DFT-PBEsol gives hexagonal Co$_{6}$TiSiGe$_{5}$ in P6mm, No. 183 (uniaxial strain ∥ [0001]: +1.5%, transverse dimensions constant) a D(E) averaged from about 0.4 eV below to about 0.4 eV above E$_{F}$ of 0.807 states/eV per atom, a near-E$_{F}$ spin polarization of -0.60 %, a maximum spin magnetic moment on a single atom of 0.230 μB, an E$_{strain}$ of 3.418 meV atom⁻¹ and a uniaxial stress σ (positive in tension) of 6.092 GPa.
DFT-PBE gives Sc6AlInN8 in P2/m (-1% uniaxial strain along [010]) an E$_{strain}$ of 1.335 meV atom⁻¹ and a uniaxial stress σ (positive in tension) of -3.613 GPa.